Simulation summary

According to r²SCAN on HSE06 geometries, Ir on Si's site in 3C-SiC (F-43m) (3C polytype, charge 0, spin 1/2, about Cs symmetry, nucleus: C with 4 Si at 1.88 to 1.89 Å, 4.77 Å from the atom with the most spin, mean of 2 alike, the 4th highest in isotropic coupling's size of 4 such) (remark: probably depends on the cell's size) has an atomic spin population (Voronoi partitioning) of 0.007 electrons.

According to PBEsol on HSE06 geometries, lutetium replacing hafnium next to scandium replacing hafnium (Lu_Hf–Sc_Hf) in monoclinic hafnium oxide (charge -1, spin 1/2, about C1 symmetry, nucleus: Hf with 7 O at 2.04 to 2.23 Å, 2.2 Å from the atom with the most spin) (remark: this charge is never the stable one) has an atomic spin population (Voronoi partitioning) of -0.009 electrons.

At the r²SCAN on HSE06 geometries level, a chromium interstitial defect (Cr_i) in zinc-blende Si0.5Ge0.5 (an ordered alloy, charge +1, spin 5/2, about Td symmetry, nucleus: Si with 4 Ge at 2.39 to 2.47 Å and 1 Cr at 2.51 Å, 2.51 Å from the atom with the most spin, mean of 4 alike) shows an atomic spin population (Voronoi partitioning) of 0.089 electrons.

According to DD-PBE0 on HSE06 geometries, a substitutional gold atom next to a substitutional selenium atom (Au_Si–Se_Si) in silicon-I (charge +1, spin 1, about C3v symmetry, nucleus: Si with 4 Si at 2.35 to 2.36 Å, 7.71 Å from the atom with the most spin, mean of 6 alike) (remark: the ground state is unsure) has an atomic spin population (Voronoi partitioning) of 0.016 electrons.

At the PBEsol on HSE06 geometries level, tungsten replacing hafnium next to a zirconium-site vacancy (W_Hf–V_Zr) in ordered Hf0.5Zr0.5O2 (#7) (polar orthorhombic phase, Hf and Zr in alternate (001) planes, charge -1, spin 1/2, about C1 symmetry, nucleus: Zr with 7 O at 2.04 to 2.31 Å, 3.22 Å from the atom with the most spin) (remark: this charge is never the stable one) shows an atomic spin population (Voronoi partitioning) of -0.003 electrons.

According to PBEsol on HSE06 geometries, a substitutional ruthenium atom (Ru_Ge) in diamond-cubic germanium (at the measured lattice, charge -1, spin 1/2, about C3v symmetry, nucleus: Ge with 4 Ge at 2.45 Å, 6.23 Å from the atom with the most spin, mean of 3 alike) (remark: sensitive to the k-mesh) has an atomic spin population (Voronoi partitioning) of 0.020 electrons.

At the PBEsol on HSE06 geometries level, Ag on Ti's site in rutile TiO2 (P42/mnm) (charge -2, spin 1/2, about C2h symmetry, nucleus: Ti with 6 O at 1.81 to 2.03 Å, 2.95 Å from the atom with the most spin, mean of 2 alike) shows an atomic spin population (Voronoi partitioning) of -0.005 electrons.

At the DD-PBE0 on HSE06 geometries level, nitrogen replacing oxygen next to zirconium replacing lanthanum (N_O–Zr_La) in hexagonal lanthanum oxide (charge +1, spin 1/2, on the O site with 6 La at a mean 2.73 Å, about C1 symmetry, nucleus: La with 6 O at 2.36 to 2.81 Å and 1 N at 2.64 Å, 2.64 Å from the atom with the most spin) (remark: this charge is never the stable one) shows an atomic spin population (Voronoi partitioning) of 0.039 electrons.

According to HSE06, hafnium replacing aluminum next to hafnium replacing aluminum (Hf_Al–Hf_Al) in wurtzite aluminum nitride (#186) (charge +1, spin 1/2, about Cs symmetry, nucleus: Hf with 4 N at 2.03 to 2.08 Å, part of the defect and with the most spin, mean of 2 alike) has an atomic spin population (Voronoi partitioning) of 0.275 electrons, a l = 0 projected spin population in the atom's PAW sphere of 0.002 electrons, a N_p↑ − N_p↓ in the atom's PAW sphere of 0.014 electrons and a d-projected spin magnetization within the atom's PAW sphere of 0.146 electrons.

At the r²SCAN on HSE06 geometries level, a vacancy of Ga next to interstitial H in zinc-blende GaP (F-43m) (charge -1, spin 1/2, about Cs symmetry, nucleus: Ga with 4 P at 2.35 to 2.38 Å, 2.35 Å from the atom with the most spin) shows an atomic spin population (Voronoi partitioning) of 0.002 electrons.

According to r²SCAN on HSE06 geometries, a substitutional tungsten atom (W_C) in diamond (carbon) (charge +1, spin 1/2, about D2d symmetry, nucleus: C with 3 C at 1.50 to 1.52 Å and 1 W at 1.86 Å, 1.86 Å from the atom with the most spin, mean of 4 alike) has an atomic spin population (Voronoi partitioning) of 0.021 electrons.

At the DD-PBE0 on HSE06 geometries level, Ir on Ga's site in zinc-blende GaAs (F-43m) (charge +1, spin 1/2, about C3v symmetry, nucleus: Ga with 4 As at 2.45 to 2.46 Å, 8.07 Å from the atom with the most spin, mean of 3 alike) (remark: sensitive to the k-mesh) shows an atomic spin population (Voronoi partitioning) of 0.005 electrons.